Computed values

Formula & System & Functional & Remark & Result \\
\hline
InGaZnO4 (amorphous, quench rate = 270 K/ps) & O atom (bonded to 1 In and 2 Ga at 1.92 to 2.17 Å), quenched sample no. 8, free of defects & DFT (r2SCAN) & such values missed their lab check; a learned potential made the glass & quadrupole coupling C_Q of ¹⁷O 3.01 MHz; field-gradient asymmetry η 0.62 \\
non-crystalline In2O3 & O atom (bonded to 3 In; 2.77 Å from the defect) at an O vacancy holding two H (charge 0; as two H on metals; the missing O was bonded to 4 In; nearest metals In at 2.1 Å, In at 2.4 Å, In at 2.7 Å, In at 2.8 Å and In at 3.5 Å) & DFT (r2SCAN) & such values missed their lab check; a learned potential made the glass; includes a lasting rearrangement of the glass & quadrupole coupling C_Q of ¹⁷O 4.28 MHz; field-gradient asymmetry η 0.55 \\
amorphous In-Ga-Zn oxide (In:Ga:Zn = 3:1:2) & O atom (bonded to 1 In, 1 Ga and 1 Zn; 3.53 Å from the defect) at interstitial H (charge +1; as a hydroxyl; nearest metals Zn at 2.4 Å, In at 2.5 Å, In at 2.7 Å, Ga at 3.0 Å and In at 3.0 Å) & DFT (r2SCAN) & such values missed their lab check; a learned potential made the glass & quadrupole coupling C_Q of ¹⁷O 4.71 MHz; field-gradient asymmetry η 0.41 \\
amorphous In-Ga-Zn oxide (In:Ga:Zn = 1:3:6) & O atom (bonded to 2 Ga and 2 Zn; 2.83 Å from the defect) at interstitial H (charge -1; as H on metal; nearest metals Ga at 1.6 Å, Zn at 1.9 Å, Ga at 2.5 Å, Zn at 3.2 Å and Zn at 3.5 Å) & DFT (r2SCAN) & such values missed their lab check; a learned potential made the glass; usually not the lowest form at this charge; the sign means little, as η is near 1 & quadrupole coupling C_Q of ¹⁷O 2.60 MHz; field-gradient asymmetry η 0.91 \\
In-Zn-O in the amorphous phase (In:Zn at. ratio 1:3) & O atom (bonded to 1 In and 3 Zn; 2.80 Å from the defect) at interstitial H (charge -1; as H on metal; nearest metals Zn at 1.7 Å, Zn at 1.7 Å, Zn at 2.6 Å, In at 3.0 Å and Zn at 3.1 Å) & DFT (r2SCAN) & such values missed their lab check; a learned potential made the glass; usually not the lowest form at this charge; includes a lasting rearrangement of the glass & quadrupole coupling C_Q of ¹⁷O 2.67 MHz; field-gradient asymmetry η 0.27 \\
In-Ga-O in the amorphous phase (In:Ga at. ratio 3:1) & O atom (bonded to 2 In and 1 Ga; 2.67 Å from the defect) at interstitial H (charge +1; as a hydroxyl; nearest metals In at 2.7 Å, In at 2.8 Å, In at 2.8 Å, In at 3.0 Å and In at 3.0 Å) & DFT (r2SCAN) & such values missed their lab check; a learned potential made the glass; includes a lasting rearrangement of the glass & quadrupole coupling C_Q of ¹⁷O 4.81 MHz; field-gradient asymmetry η 0.56 \\
non-crystalline Ga2O3 & O atom (of a hydroxyl; neighbours Ga at 1.78 Å (which has 4 O); H at 0.978 Å; 0.98 Å from the defect) at interstitial H (charge -1; as a hydroxyl; nearest metals Ga at 2.4 Å, Ga at 2.7 Å, Ga at 2.8 Å, Ga at 2.9 Å and Ga at 3.1 Å) & DFT (r2SCAN) & such values missed their lab check; a learned potential made the glass; metals trap two of the electrons, and in HSE06 such forms are almost never as stable as charge +1 & quadrupole coupling C_Q of ¹⁷O 6.97 MHz; field-gradient asymmetry η 0.76 \\
amorphous In-Ga-Zn-O (In:Ga:Zn = 4:2:3) & O atom (bonded to 2 In and 2 Zn; 3.27 Å from the defect) at interstitial H (charge +1; as a hydroxyl; nearest metals Zn at 2.3 Å, Zn at 2.4 Å, Zn at 2.8 Å, In at 2.9 Å and Zn at 2.9 Å) & HSE06 on r2SCAN geometries & such values missed their lab check; a learned potential made the glass & quadrupole coupling C_Q of ¹⁷O 2.10 MHz \\
amorphous In-Ga-Zn-O (In:Ga:Zn = 1:1:2) & O atom (bonded to 1 In and 2 Zn; 2.61 Å from the defect) at an O vacancy holding two H (charge 0; as two H on metals; the missing O was bonded to 2 In and 2 Zn; nearest metals Zn at 2.1 Å, Zn at 2.2 Å, In at 2.2 Å, In at 2.5 Å and Zn at 3.5 Å) & HSE06 on r2SCAN geometries & such values missed their lab check; a learned potential made the glass & quadrupole coupling C_Q of ¹⁷O 4.00 MHz \\
amorphous In-Ga-Zn-O (In:Ga:Zn = 1:2:1) & O atom (bonded to 2 In and 1 Ga; to 1 In, 1 Ga and 1 Zn without the defect; 2.47 Å from the defect) at interstitial H (charge -1; as a hydroxyl; nearest metals In at 2.6 Å, Ga at 2.6 Å, In at 2.6 Å, Ga at 2.9 Å and Ga at 3.3 Å) & DFT (r2SCAN) & such values missed their lab check; a learned potential made the glass; metals trap two of the electrons, and in HSE06 such forms are almost never as stable as charge +1; includes a lasting rearrangement of the glass & quadrupole coupling C_Q of ¹⁷O -3.43 MHz; field-gradient asymmetry η 0.82 \\
amorphous In-Ga-Zn-O (In:Ga:Zn = 2:1:1) & O atom (bonded to 1 In, 1 Ga and 1 Zn; 2.83 Å from the defect) at an O vacancy (charge 0; the missing O was bonded to 4 In; nearest metals In at 1.9 Å, In at 2.2 Å, In at 2.6 Å, In at 2.7 Å and Zn at 3.2 Å) & HSE06 on r2SCAN geometries & such values missed their lab check; a learned potential made the glass & quadrupole coupling C_Q of ¹⁷O 5.77 MHz \\
amorphous In-Ga-Zn oxide (In:Ga:Zn = 3:1:1) & O atom (neighbours Ga at 1.86 Å (which has 4 O), Zn at 1.96 Å (3 O), Zn at 2.08 Å (4 O), In at 2.16 Å (5 O); 2.44 Å from the defect) at an O vacancy holding two H (charge 0; as two H on metals; the missing O was bonded to 2 In and 2 Zn; nearest metals Zn at 1.9 Å, In at 2.2 Å, Zn at 2.5 Å, In at 2.5 Å and Zn at 3.0 Å) & LAK on r2SCAN geometries & such values missed their lab check; a learned potential made the glass & quadrupole coupling C_Q of ¹⁷O 2.62 MHz; field-gradient asymmetry η 0.18 \\
amorphous In-Ga-Zn-O (In:Ga:Zn = 4:1:1) & O atom (bonded to 3 In; 2.77 Å from the defect) at an O vacancy holding one H (charge -1; as H on metal; the missing O was bonded to 3 In and 1 Zn; nearest metals Ga at 1.7 Å, In at 1.7 Å, In at 2.5 Å, In at 2.9 Å and Zn at 3.2 Å) & HSE06 on r2SCAN geometries & such values missed their lab check; a learned potential made the glass; metals trap two of the electrons, and in HSE06 such forms are almost never as stable as charge +1; the sign means little, as η is near 1 & quadrupole coupling C_Q of ¹⁷O 3.36 MHz \\
amorphous In-Ga-Zn oxide (In:Ga:Zn = 1:1:4) & O atom (bonded to 1 In and 3 Zn; 3.34 Å from the defect) at an O vacancy (charge +2; the missing O was bonded to 1 In and 3 Zn; nearest metals Zn at 2.4 Å, Zn at 2.4 Å, Zn at 2.4 Å, In at 2.6 Å and Zn at 3.1 Å) & HSE06 on r2SCAN geometries & such values missed their lab check; a learned potential made the glass; includes a lasting rearrangement of the glass & quadrupole coupling C_Q of ¹⁷O -2.70 MHz \\
amorphous In-Ga-Zn-O (In:Ga:Zn = 3:2:1) & O atom (bonded to 3 In and 1 Ga at 1.91 to 2.35 Å), quenched sample no. 2, free of defects & r2SCAN with semicore states & such values missed their lab check; a learned potential made the glass & quadrupole coupling C_Q of ¹⁷O 1.63 MHz \\
In-Zn-O in the amorphous phase (In:Zn at. ratio 1:1) & O atom (bonded to 2 In and 2 Zn; 2.90 Å from the defect) at an O vacancy holding two H (charge +2; as one H on metal and a hydroxyl; the missing O was bonded to 3 In and 1 Zn; nearest metals Zn at 1.9 Å, In at 2.2 Å, In at 2.2 Å, In at 2.7 Å and Zn at 3.3 Å) & DFT (r2SCAN) & such values missed their lab check; a learned potential made the glass; the structure isn't a minimum in HSE06; the sign means little, as η is near 1 & quadrupole coupling C_Q of ¹⁷O 1.16 MHz; field-gradient asymmetry η 0.91 \\
amorphous In-Ga-Zn-O (In:Ga:Zn = 1:3:2) & O atom (bonded to 1 In and 2 Ga; 2.97 Å from the defect) at an O vacancy holding one H (charge +1; as H on metal; the missing O was bonded to 1 In, 1 Ga and 2 Zn; nearest metals Ga at 1.7 Å, Zn at 2.1 Å, Zn at 2.3 Å, In at 2.8 Å and Ga at 3.5 Å) & DFT (r2SCAN) & such values missed their lab check; a learned potential made the glass & quadrupole coupling C_Q of ¹⁷O 5.43 MHz; field-gradient asymmetry η 0.46 \\
Ga-Zn-O in the amorphous phase (Ga:Zn at. ratio 5:1) & O atom (bonded to 3 Ga at 1.86 to 1.93 Å) (the 2nd highest in coupling of 3 such), quenched sample no. 1, free of defects & DFT (r2SCAN) & such values missed their lab check; a learned potential made the glass & quadrupole coupling C_Q of ¹⁷O 6.18 MHz; field-gradient asymmetry η 0.36 \\
amorphous In-Ga-Zn-O (In:Ga:Zn = 2:1:2) & O atom (bonded to 3 In and 1 Ga; 2.83 Å from the defect) at an O vacancy holding one H (charge -1; as H on metal; the missing O was bonded to 2 In, 1 Ga and 1 Zn; nearest metals Zn at 1.9 Å, In at 2.0 Å, In at 2.5 Å, Ga at 2.6 Å and Zn at 3.2 Å) & DFT (r2SCAN) & such values missed their lab check; a learned potential made the glass; metals trap two of the electrons, and in HSE06 such forms are almost never as stable as charge +1 & quadrupole coupling C_Q of ¹⁷O -1.39 MHz; field-gradient asymmetry η 0.23 \\
Ga-Zn-O in the amorphous phase (Ga:Zn at. ratio 1:2) & O atom (bonded to 1 Ga and 3 Zn; 2.79 Å from the defect) at interstitial H (charge -1; as H on metal; nearest metals Zn at 1.6 Å, Zn at 1.8 Å, Ga at 2.8 Å, Ga at 2.9 Å and Ga at 3.1 Å) & DFT (r2SCAN) & such values missed their lab check; a learned potential made the glass; usually not the lowest form at this charge & quadrupole coupling C_Q of ¹⁷O 2.21 MHz; field-gradient asymmetry η 0.45 \\
amorphous In-Zn oxide (In:Zn = 1:2) & O atom (bonded to 1 In and 3 Zn; 3.33 Å from the defect) at an O vacancy holding one H (charge +1; as H on metal; the missing O was bonded to 3 In and 1 Zn; nearest metals Zn at 2.1 Å, In at 2.1 Å, In at 2.6 Å, In at 3.1 Å and In at 3.2 Å) & LAK on r2SCAN geometries & such values missed their lab check; a learned potential made the glass & quadrupole coupling C_Q of ¹⁷O -2.19 MHz \\
amorphous In-Ga-Zn-O (In:Ga:Zn = 10:1:1) & O atom (bonded to 3 In and 1 Zn; 3.20 Å from the defect) at interstitial H (charge -1; as a hydroxyl; nearest metals In at 2.6 Å, Zn at 2.6 Å, In at 2.7 Å, In at 2.8 Å and Zn at 2.9 Å) & LAK on r2SCAN geometries & such values missed their lab check; a learned potential made the glass; it may ionize in a larger cell; metals trap two of the electrons, and in HSE06 such forms are almost never as stable as charge +1 & quadrupole coupling C_Q of ¹⁷O 3.15 MHz \\